DFT results

When Cu incorporated on the Ti sublattice in rutile (titanium(IV) oxide) (total magnetic moment 4 μB for q = +1 and 3 μB for q = 0) is calculated with hybrid DFT (HSE06) (remark: the same atoms are lower as another defect; depends on the cell's size; the host itself traps this carrier about as well), the (+/0) level relative to the valence band maximum is 0.40 eV and the donor ionization energy (+/0) is 3.02 eV.
When a defect pair of Hf incorporated on the In sublattice and an O monovacancy in bixbyite indium sesquioxide (space group Ia-3) (indium site having 6 oxygen neighbours, mean distance 2.19 Å, excess of spin-up over spin-down worth 1 μB at charge +2 and 0 μB at charge +1) is calculated with hybrid DFT (HSE06) (remark: the pair isn't bound at some charges), the (2+/+) level relative to the valence band maximum is 2.37 eV and the (2+/+) level's depth below the conduction band minimum is 0.23 eV.
When B on Zr's site in PbZrO3 (space group Pbam) is calculated with r2SCAN with HSE06 band edges (remark: a charge may not be stable; an unsure finite-size correction; the host's gap is unsure; the carriers probably lie mostly on the host's atoms; this method missed its lab check), the (-/5-) level relative to the valence band maximum is 3.56 eV and the (-/5-) level's depth below the conduction band minimum is 0.29 eV.
When Pt incorporated on the C sublattice in Si2CN4 (silicon carbodiimide nitride) (space group Aea2) is calculated with r2SCAN with HSE06 band edges (remark: spin-orbit coupling matters here, and is left out; less sure for a partly filled d or f shell; the host's gap may be too narrow), the acceptor ionization energy (0/-) is 3.29 eV, the (0/-) level's depth below the conduction band minimum is 2.48 eV, the (-/2-) level relative to the valence band maximum is 4.00 eV and the (-/2-) level's depth below the conduction band minimum is 1.77 eV.
We ran r2SCAN+rVV10 with spin–orbit coupling on Ga adatom on free-standing monolayer 2H-WS2 (remark: depends on the cell's size; such values missed their lab check) and found that its acceptor ionization energy (0/-) is 2.12 eV, its (0/-) level's depth below the conduction band minimum is -0.41 eV and its absolute (0/-1) transition level (vacuum level = 0) is -3.60 eV.
When Rh at a substitutional site in diamond (carbon) (total magnetic moment 0 μB for q = +1 and 1 μB for q = 0) is calculated with DFT (r2SCAN) (remark: this method missed its lab check), the (+/0) level relative to the valence band maximum is 2.47 eV and the donor ionization energy (+/0) is 1.89 eV.
When vanadium incorporated on the Ga sublattice in zinc-blende gallium monophosphide (most stable configuration of each charge state) is calculated with hybrid DFT (HSE06) (remark: not checked against measurements), the acceptor ionization energy (0/-) is 1.62 eV, the d(E_T − E_V)/dp, 0/-1 level is 9 meV/GPa and the pressure coefficient of E_C − ε(0/-1) is -30 meV/GPa.
We ran DD-RSH-CAM on interstitial Mn in InAl7N8 (space group Cm) (an ordered alloy) (remark: a lower state may be missing; less sure for a partly filled d or f shell; this method missed its lab check) and found that its (3+/2+) level relative to the valence band maximum is 0.35 eV and its (3+/2+) level's depth below the conduction band minimum is 4.86 eV.
When Sc on Hf's site next to W on Hf's site in monoclinic HfO2 (space group P21/c) (in its lowest form at each charge) is calculated with DD-r2SCAN (remark: not checked against measurements), the (+/0) level relative to the valence band maximum is 3.39 eV, the d(E_T − E_V)/dp, +1/0 level is 14 meV/GPa and the pressure coefficient of E_C − ε(+1/0) is -6 meV/GPa.
When Na incorporated on the Al sublattice in GaAl3P4 (space group P-43m) (chemically ordered alloy) is calculated with hybrid DFT (HSE06), the (-/2-) level relative to the valence band maximum is 1.08 eV and the (-/2-) level's depth below the conduction band minimum is 1.22 eV.
When V_Sn in free-standing monolayer 1T-SnSe2 is calculated with rev-vdW-DF2 (remark: the same atoms are lower as another defect; such values missed their lab check), the (2+/0) level relative to the valence band maximum is 0.13 eV, the (2+/0) level's depth below the conduction band minimum is 0.58 eV and the absolute (+2/0) transition level (vacuum level = 0) is -6.04 eV.
We ran hybrid DFT (HSE06) on Mg on Si's site next to Si on N's site in β-Si3N4 (space group P63/m) (on the N site with 3 Si neighbours at a mean 1.73 Å, net spin 1 μB at charge 0 and 0 μB at charge -1, in a metastable form at charge -1) and found that its acceptor ionization energy (0/-) is 3.87 eV and its (0/-) level's depth below the conduction band minimum is 1.90 eV.
We ran hybrid DFT (HSE06) on interstitial Pd in HfSiO4 (space group I41/amd) (remark: a lower state may be missing; less sure for a partly filled d or f shell; the carriers may be the host's own; a charge may not be stable; the host's gap may be too narrow; this method missed its lab check) and found that its (2-/4-) level relative to the valence band maximum is 6.79 eV and its (2-/4-) level's depth below the conduction band minimum is 0.45 eV.
We ran rev-vdW-DF2 on Ni_Mo with adjacent adsorbed H in monolayer 2H-MoS2 without substrate (remark: such values missed their lab check) and found that its (+/0) level relative to the valence band maximum is 0.26 eV, its donor ionization energy (+/0) is 1.47 eV, its absolute (+1/0) transition level (vacuum level = 0) is -5.90 eV, its acceptor ionization energy (0/-) is 1.18 eV, its (0/-) level's depth below the conduction band minimum is 0.55 eV and its absolute (0/-1) transition level (vacuum level = 0) is -4.98 eV.
When interstitial Ni in amorphous La2O3 (averaged over the lowest-energy site in each cell) is calculated with r2SCAN+rVV10 on r2SCAN geometries (remark: not checked against measurements; a learned potential made the glass), the (3+/2+) level relative to the valence band maximum is 0.53 eV and the (2+/+) level relative to the valence band maximum is 1.67 eV.
When Sn adsorbed on a freestanding phosphorene monolayer is calculated with rev-vdW-DF2 (remark: such values missed their lab check), the (+/0) level relative to the valence band maximum is 0.19 eV, the donor ionization energy (+/0) is 0.60 eV and the absolute (+1/0) transition level (vacuum level = 0) is -4.97 eV.